| Formula | Symmetry | System | Theory | Remark | Result |
|---|---|---|---|---|---|
| β-Si3N4(0001) with 6.0 NH2 and 6.0 NH per nm² | - | I atom (bonded to Ti; accepting an H bond from N; one of 4 alike) of intact adsorbed TiI4, coverage 0.67 per nm² | r²SCAN ΔSCF on r²SCAN+rVV10 geometries | its lab check passed, but had no case like this; a bond of the surface opens | I 3d5/2 XPS binding energy referred to the vacuum level of the surface before adsorption and calibrated to a single measured peak 622.53 eV |
| F atom elimination from MnO₂F upon gas-phase electron capture to leave the MnO₂⁻ anion | - | - | r²SCAN-D4//ωB97X-D3(BJ) | not checked against measurements; a ground state's spin is unsure | 0 K thermochemical limit for the reaction 2.53 eV |
| gaseous WFCl⁻ | - | quartet, anion of: chlorofluorotungsten | ωB97M-V//ωB97X-D3(BJ) | the doublet is spin-contaminated, so the true gap may differ much; a ground state's spin is unsure | electronic energy of the doublet relative to the quartet 0.52 eV |
| zinc-blende AlP | F-43m | interstitial O, charge -2 | PBEsol | - | O-Al bond length (4 nearest Al atoms) 1.97 angstrom; radial force constant k_r between O and each of its 4 nearest Al neighbours 2.3 eV/Å²; O-P bond length (6 nearest P atoms) 2.89 angstrom; radial force constant k_r between O and each of its 6 nearest P neighbours 2.7 eV/Å² |
| gaseous RuCp | - | name: (cyclopentadienyl)ruthenium | binary-encounter-Bethe (BEB) theory on Hartree-Fock orbitals with an ωB97M-V threshold | not checked against measurements; Hartree-Fock's electronic state may differ from DFT's | maximum of the total ionization cross section σ_ion(E) for electron collisions 17.9 Å²; electron ionization (EI) cross-section peak energy 72 eV |
| theta-Al₂O₃ | #12 | Al vacancy, charge -1, spin 1, on the Al site with 4 O at a mean 1.77 Å, about C2h symmetry, nucleus: Al with 4 O at 1.73 to 1.80 Å, 3.2 Å from the atom with the most spin, mean of 2 alike | HSE06 | - | local spin population from Voronoi analysis -0.001 electrons |
| CF₃C(O)₂CHC(O)CF₂O(a) → CF₂C(O)CHC(CF₃)(O)O(a) + O(a) on the Cu(111) facet | - | - | RPBE//rev-vdW-DF2 | - | transition-state energy relative to the adsorbed reactant 1.50 eV |
| wurtzite AlN | #186 | substitutional Re impurity at the Al site, neutral, averaged over directions | PBEsol (partly with r²SCAN force constants) + T-matrix and Boltzmann transport | the same calculation in r2SCAN missed its lab check | k_L (300 K, defect conc. 1e17 cm⁻³) 309 W/(m K); lattice thermal conductivity κ_L (300 K, 1e18 defects/cm³) 287 W/(m K); κ_ph (T = 300 K, n_def = 1 × 10¹⁹ cm⁻³) 210 W/(m K); phonon thermal conductivity at 300 K and a defect density of 1 × 10²⁰ cm⁻³ 90.8 W/(m K); lattice thermal conductivity κ_L (300 K, 1e21 defects/cm³) 23.7 W/(m K) |
| Si-terminated hexagonal MoSi₂(10-11) with one Mo atom 1.2 Å below the surface replaced by Hf | - | - | BEEF-vdW on rescaled rev-vdW-DF2 geometries | the same calculation in rev-vdW-DF2 missed its lab check on pure metals | energy to replace one molybdenum atom with hafnium using the elemental solids as reservoirs -0.10 eV; segregation energy E_seg with respect to the same type of site at a depth of 4.6 Å (negative if this site is favoured) -0.41 eV |
| the reaction CH2C(CH)OH* → CH2C(CH)O* + H* on Ru(10-15) | - | - | r²SCAN+rVV10//rev-vdW-DF2 | not checked against measurements | reaction energy for separately adsorbed reactants and products -0.93 eV |
| amorphous phase of In-Ga-Zn-O with 3:1:1 cation stoichiometry | - | O atom (bonded to 3 In and 1 Ga; to 2 In and 1 Ga without the defect; 3.95 Å from the defect) at an O vacancy holding one H (charge -1; as H on metal; the missing O was bonded to 2 In and 2 Zn; nearest metals Zn at 2.0 Å, In at 2.3 Å, In at 2.4 Å, Ga at 2.5 Å and Zn at 2.6 Å) | r2SCAN | such values missed their lab check; a learned potential made the glass; it may ionize in a larger cell; metals trap two of the electrons, and in HSE06 such forms are almost never as stable as charge +1; the sign means little, as η is near 1 | ¹⁷O QCC (C_Q) 3.53 MHz; electric field gradient asymmetry parameter 0.91 |
| MoO₂(a) → MoO(a) + O(a) on the Mo(111) facet | - | - | RPBE//rev-vdW-DF2 | - | transition-state energy relative to the adsorbed reactant 0.93 eV |
| IrAl | Pm-3m | randomly placed interstitial O atoms, 2.8 per 100 lattice sites | PBEsol | - | closest O···O contact 2.38 angstrom; shortest O–Al distance 1.78 angstrom; shortest O–Ir distance 2.01 angstrom; closest Al···Al contact 2.73 angstrom; shortest Al–Ir distance 2.37 angstrom; closest Ir···Ir contact 2.74 angstrom |
| vacant O site in amorphous In–Zn oxide (In:Zn = 1:1) | - | 162-atom sample no. 1 | DD-PBE0 + transition-state theory with r²SCAN prefactors | a learned potential made the glass; not checked against measurements; corrected for the glass's own relaxation | trap-limited defect diffusivity at 100 °C as log10(D in cm²/s), E_F at the CBM, trapping in charge state 0 -16.4; trap-limited defect diffusivity at 200 °C as log10(D in cm²/s), E_F at the CBM, trapping in charge state 0 -13.3; trap-limited defect diffusivity at 300 °C as log10(D in cm²/s), E_F at the CBM, trapping in charge state 0 -11.3; trap-limited defect diffusivity at 400 °C as log10(D in cm²/s), E_F at the CBM, trapping in charge state 0 -9.9 |
| aqueous cleavage of the Si-Si bond of Si(SiH3)(CH3)(OH)-SiH3 (a cluster model of silicon with carbon) by water | - | 3 further explicit waters, in pure water, direct path with no adduct | ωB97M-V/SMD//B3LYP-D4 | this method missed its lab check; the change with temperature is unreliable | effective activation Gibbs energy at 80 °C (maximum rise above the lowest preceding minimum, reactants included) 115.4 kJ/mol; log10 of the reaction rate per bond in 1/s from the Eyring equation for pure water at 80 °C -4.2; effective activation Gibbs energy at 160 °C (maximum rise above the lowest preceding minimum, reactants included) 129.3 kJ/mol; log10 of the reaction rate per bond in 1/s from the Eyring equation for pure water at 160 °C -2.6 |
| SiH2I2 adsorbed on TiN(111), with a full layer of O in the places of the next N | - | coverage 1.08 per nm², intact | r²SCAN+rVV10 | an idealized termination | q_ads (Bader, net) 0.05 e; Φ(with adsorbate) − Φ(without adsorbate) -0.09 eV |
| free-standing (011) slab of polar orthorhombic (Pca21) ZrO₂ with 8 cation layers | - | polar axis c, with 1 H2O taken up on each face and 1 × (H⁺ taken off on the positive face and H⁺ added on the negative face) per 38 Å² cell | r²SCAN+rVV10 | not checked against measurements | average Bader charge per cation in cation layer 7 from the P+ surface 2.68 e; average Bader charge per cation in cation layer 8 from the P+ surface 2.65 e |
| pristine C54 TiSi₂(001) | - | O atom (in ClMoO2; bonded to Mo, and to Si and Ti of the surface) of reacted MoO2Cl2 (split into ClMoO2 (on Si and Ti) and Cl (on Ti)), coverage 0.64 per nm² | r²SCAN ΔSCF on r²SCAN+rVV10 geometries | its lab check passed, but had no case like this; the thin slab distorts; the surface is metastable, as it has a lower form; other products may be lower | Fermi-referenced O 1s XPS binding energy calibrated to a single measured peak 530.52 eV |
| amorphous phase of In-Ga-Zn-O with 1:2:1 cation stoichiometry | - | O atom (bonded to 3 In; 3.46 Å from the defect) at an O vacancy (charge 0; the missing O was bonded to 1 In, 2 Ga and 1 Zn; nearest metals Ga at 1.6 Å, In at 1.7 Å, Ga at 2.1 Å, Zn at 2.5 Å and Zn at 3.6 Å) | r2SCAN | such values missed their lab check; a learned potential made the glass | ¹⁷O QCC (C_Q) 5.91 MHz; electric field gradient asymmetry parameter 0.17 |
| CoSi₂(111) (bare, Si-Co-Si termination) | - | F atom (bonded to C; one of 3 alike) of intact adsorbed CF3, coverage 0.91 per nm² | RPBE ΔSCF on r²SCAN+rVV10 geometries | not checked against measurements; at best metastable, as a reacted form is lower | F 1s binding energy shift relative to F bonded to H in gas-phase HF (work function of the adsorbate-free surface added) -2.97 eV |
| aqueous conversion of [PbF2(H2O)] (trigonal pyramidal, singlet) to [PbF2(H2O)2] (seesaw, singlet) | - | balanced by liquid water | ωB97M-V/SMD//B3LYP-D4 with 12 explicit outer waters and a learned potential's vibrations | not checked against measurements; unsure by about 10 kJ/mol | standard Gibbs free energy change at 25 °C 12.0 kJ/mol |
| amorphous Ga₂O₃ (a-Ga₂O₃) | - | O atom (bonded to 3 Ga; 2.45 Å from the defect) at interstitial H (charge -1; as H on metal; nearest metals Ga at 1.6 Å, Ga at 1.7 Å, Ga at 2.5 Å, Ga at 2.6 Å and Ga at 3.2 Å) | r2SCAN | such values missed their lab check; a learned potential made the glass; usually not the lowest form at this charge | ¹⁷O QCC (C_Q) 5.58 MHz; electric field gradient asymmetry parameter 0.44 |
| tetragonal perovskite BaTiO₃ | - | substitutional As impurity at the Ba site | HSE06 | the perfect host is probably unstable at 0 K; the carriers may be the host's own; a charge may not be stable; the host's gap is unsure | (+2/+3) CTL above the VBM 0.32 eV; (+2/+3) CTL below the CBM 3.05 eV |
| hexagonal La₂O₃ | - | interstitial H, charge 0, spin 1/2, about D3d symmetry, nucleus: La with 7 O at 2.35 to 2.75 Å, 4.81 Å from the atom with the most spin, mean of 6 alike | HSE06 | this charge is never the stable one; the isotropic part lacks core polarization | A_iso(¹³⁹La) 21.2 MHz; lanthanum-139 axial hyperfine parameter b (with A∥ = a + 2b) 3.34 MHz |
| Al₂O₃ on (0001) GaN | - | Al atom (bonded to 4 O at 1.76 to 1.85 Å; 4.8 Å into the amorphous Al2O3 from the interface at the Ga face (0001) of GaN) in a stack | HSE06 | one small model of the interface; the glass has partly ordered | ground-state IAO charge of Al 1.37 e |
| Co6 cluster on Ti(0001) | - | unreacted with the surface | RPBE | the same calculation in r2SCAN+rVV10 missed its lab check; a larger cell may hold a lower, longer shape; the slab's magnetism may be an artefact; the heaped form may be barely stable, or a saddle; its magnetic state differs between methods | energy of the heaped or upright form less the flat-lying form 1.20 eV |
| O interstitial in amorphous In-Ga-Zn-O (In:Ga:Zn = 5:1:6) | - | at a site where it rests at charge 0 as a peroxide ion, with O bonded to Zn at 2.00 Å, In at 2.18 Å, and O bonded to Zn at 2.05 Å, In at 2.20 Å, In at 2.34 Å | HISS | a learned potential made the glass; not checked against measurements, and a related check on crystals missed; one site in one model; includes a lasting rearrangement of the glass | (-2/0) CTL below the CBM 1.32 eV; (-2/0) CTL above the VBM 1.80 eV |
| CuAl | #12 | substitutional Co impurity at the Cu site, the 4i Cu site whose nearest neighbor is Al at 2.49 Å, cell with β = 125° | r2SCAN | - | defect relaxation volume (240-site supercell) -2.6 Å^3; shortest defect–Al distance 2.40 angstrom; displacement of the Co defect atom from its site center 0.10 angstrom; Bader net charge of the cobalt atom forming the defect -2.55 e |
| Si-N bond scission by aqueous NH₃ in Si(NH₂)₃-NHSiH₃ (a model cluster for Si3N4) | - | 3 further explicit waters, etchant at 1 mol/L, associative path | ωB97M-V/SMD//B3LYP-D4 | this method missed its lab check; in ωB97M-V/SMD it lies below a neighboring minimum, so is no barrier from that side | G(TS2) − G(separated reactants) for H transfer at 25 °C 91.6 kJ/mol |
| D023 Pd₃Tl | - | r2SCAN structure | r²SCAN + SOC + Boltzmann transport with a constant mean free path | the same calculation in r2SCAN missed its lab check | ordinary low-field Hall coefficient R_H for B ∥ a at 295 K (negative for electrons) 21.7 ×10⁻¹⁰ m³/C; R_H (ordinary, B → 0, B ∥ c, T = 295 K, negative if electron-like) 1.96 ×10⁻¹⁰ m³/C; ordinary Hall coefficient R_0 in the weak-field limit at 295 K, averaged over directions (negative for electron-like carriers) 15.1 ×10⁻¹⁰ m³/C |
| reaction NbCl₃(g) + e⁻ → NbCl₂⁺(g) + Cl(g) + 2e⁻ | - | - | CCSD(T)//ωB97X-D3(BJ) | not checked against measurements | 0 K thermochemical limit for the reaction 12.38 eV |
| the aqueous equilibrium C3H7NO2 ⇌ C3H6NO2⁻ + H⁺ | - | ligand, in any protonation state: L-alaninate | PBE0-D3(BJ)/SMD//B3LYP-D4 with 12 explicit outer waters | the method's mean absolute error on like measurements is 1.6 log units | pK_a at 25 °C 8.8 |